Relaxed structures from a DFT study of the aqueous cleavage of the Ge-Ge bond of Ge(SiH3)2(OH)-GeH3 (a cluster model of SiGe) by HF2⁻; 3 further explicit waters

They can include metastable forms and fragments. Learned potentials proposed many of the starting structures.

The reactants' complex (2 F, 2 Ge, 17 H, 4 O and 2 Si atoms, charge -1, singlet), relaxed in B3LYP-D4 in a continuum of water:
27
pbc="F F F"
O -0.452 -0.44 -1.216
Ge 1.17 -0.972 -0.503
Si 0.637 -2.415 1.342
Si 2.266 -2.158 -2.28
Ge 2.414 1.018 0.19
F -0.496 2.242 -1.592
F -1.612 3.049 0.243
O -2.458 -0.648 0.641
O -1.18 1.284 2.225
O -3.942 1.628 -0.166
H -0.451 0.526 -1.406
H -0.378 -3.423 0.939
H 0.13 -1.647 2.506
H 1.882 -3.123 1.742
H 3.572 -2.69 -1.809
H 2.503 -1.248 -3.431
H 1.422 -3.294 -2.736
H 3.723 0.569 0.872
H 2.767 1.89 -1.031
H 1.599 1.862 1.189
H -1.014 2.638 -0.726
H -2.041 -0.07 1.318
H -1.792 -0.632 -0.089
H -1.295 1.977 1.531
H -0.233 1.08 2.211
H -3.188 2.24 -0.034
H -3.553 0.757 0.072

The products' complex (2 F, 2 Ge, 17 H, 4 O and 2 Si atoms, charge -1, singlet), relaxed in B3LYP-D4 in a continuum of water:
27
pbc="F F F"
O 0.982 1.853 0.395
Ge 0.747 0.026 0.272
Si -0.501 -0.721 -1.632
Si 2.049 -1.241 1.829
Ge -1.84 -2.987 1.72
F 2.386 0.016 -0.939
F -0.796 0.239 1.427
O -2.742 1.826 0.378
O -0.799 3.218 -1.158
O 2.387 1.985 -2.75
H 2.393 1.243 -2.099
H -1.934 -0.948 -1.324
H -0.393 0.3 -2.706
H 0.093 -1.991 -2.123
H 2.426 -2.538 1.212
H 3.289 -0.479 2.135
H 1.319 -1.502 3.095
H -0.612 -2.926 0.794
H -1.464 -2.458 3.112
H -2.301 -4.453 1.839
H -2.979 -2.143 1.126
H -2.175 2.364 -0.215
H -2.1 1.22 0.808
H 1.858 2.077 0.045
H -0.74 2.829 -2.044
H -0.11 2.742 -0.627
H 1.556 2.45 -2.57

An intermediate (2 F, 2 Ge, 17 H, 4 O and 2 Si atoms, charge -1, singlet), relaxed in B3LYP-D4 in a continuum of water:
27
pbc="F F F"
O 0.535 1.158 0.967
Ge -1.263 0.992 1.142
Si -1.931 -0.9 2.472
Si -2.389 1.729 -0.848
Ge -0.353 -1.886 -1.303
F -1.501 2.415 2.287
F 3.859 -0.984 -0.497
O 2.41 -0.202 -2.225
O 1.623 2.177 -1.28
O 1.899 -1.157 1.433
H 1.03 0.318 1.163
H -2.426 -0.408 3.785
H -3.024 -1.608 1.766
H -0.779 -1.805 2.684
H -3.514 0.8 -1.115
H -2.918 3.104 -0.652
H -1.437 1.72 -1.985
H -1.678 -2.735 -1.592
H 0.037 -2.734 0.008
H -1.14 -0.769 -0.438
H 3.234 -0.64 -1.272
H 1.586 -0.757 -2.15
H 2.116 0.713 -1.943
H 0.907 2.557 -1.811
H 1.184 1.849 -0.45
H 1.283 -1.811 1.053
H 2.649 -1.137 0.802

An intermediate (2 F, 2 Ge, 17 H, 4 O and 2 Si atoms, charge -1, singlet), relaxed in B3LYP-D4 in a continuum of water:
27
pbc="F F F"
O 1.014 0.897 -0.347
Ge -0.797 -0.344 -1.532
Si 1.011 -0.593 -3.08
Si -1.963 1.746 -1.487
Ge -0.938 -1.871 0.367
F -2.149 -1.227 -2.546
F 0.205 1.67 1.978
O 1.929 0.12 3.1
O 2.977 -0.779 0.73
O -2.337 1.247 2.283
H 0.666 1.24 0.526
H 1.384 0.728 -3.649
H 0.615 -1.493 -4.195
H 2.201 -1.17 -2.403
H -3.353 1.52 -1.015
H -2.026 2.275 -2.877
H -1.311 2.76 -0.624
H -0.781 -3.317 -0.152
H 0.125 -1.609 1.446
H -2.338 -1.747 1.008
H -1.357 1.381 2.153
H 2.641 -0.544 1.632
H 1.226 0.721 2.712
H 2.707 -1.7 0.595
H 1.733 0.28 -0.079
H 1.44 -0.573 3.567
H -2.525 0.383 1.889
